| compound | space group | case | method | remark | result | experimental value |
|---|---|---|---|---|---|---|
| MgLu₂Al | Fm3̄m | - | PBEsol | - | density 7.424 g/cm³; mean distance to the nearest neighbour 3.077 Å; lattice constant a 7.107 Å; mean distance from the Lu site to its 8 nearest neighbours 3.077 Å | - |
| InNbO₂Te₂ | P2₁ | +2% uniaxial strain along [001] | HSE06@PBE | - | calculated smallest direct gap 1.060 eV | - |
| Ba₃CaMn₄O₁₂ | P3̄m1 | - | PET-OMat-S (machine-learned potential) | not the ground state | volume 13.0 Å³ per atom | - |
| zinc gallate spinel | - | - | SevenNet-l3i5 (machine-learned potential) | - | bulk modulus 169 GPa | bulk modulus = 233 GPa (spinel) |
| Ho₂MnRu₄Ga₉ | I4/mmm | - | PBE | - | formation energy -0.42 eV per atom | - |
| Fe₇PtPd₆ | P4/mmm | - | EAM (force field) | without LO-TO splitting | highest zone-center phonon frequency 242 cm⁻¹ | - |
| Ba₂TiMoS₆ | P3̄m1 | - | PBEsol | - | net magnetic moment 0.03 μB per atom | - |
| tetragonal rutile vanadium dioxide | - | - | CHGNet 0.3.0 (machine-learned potential) | doubtful: it relaxed to a cell whose proportions differ from the given one's by over 8% | shear modulus (Hill average) 59.16 GPa; Young's modulus (Hill average) 162.2 GPa; elastic constant C11 256.6 GPa; elastic constant C12 203.9 GPa; elastic constant C13 171.3 GPa; elastic constant C33 277.1 GPa | - |
| CsRbZrF6 | P-3m1 | P-3m1 order with 0% unlike pairs | PBE | - | volume 19.8 Å³ per atom | - |
| Sn₃SiO₈ | R3̄ | - | PBE | - | bulk modulus 193 GPa | - |
| MgZn4S4Se | R3m | +1.2% biaxial strain in the (0001) plane | PET-MAD-S 1.6 (machine-learned potential) | - | volume 21.1 Å³ per atom | - |
| CaYVO₄ | Cmcm | - | PBE+U | - | largest spin moment on one atom 1.800 μB | - |
| Li₁₂Sc₄SO₁₁ | Amm2 | - | B3LYP | - | calculated smallest direct gap 1.413 eV | - |
| GeBi₂S₂Te₂ | - | 2D sheet, +3.2% uniaxial strain in its plane, at right angles to a shortest lattice vector, other dimensions held | WC | doubtful | electron affinity 4.79 eV | - |
| GaAl₂As₃ | Imm2 | at 6 GPa | PBEsol | - | longest distance from As to its first shell of neighbours 2.402 Å; change in volume -6.923 % | - |
| MnS (manganese(II) sulfide) | I4̄m2 | - | HSE06 | - | calculated band gap 3.27 eV | - |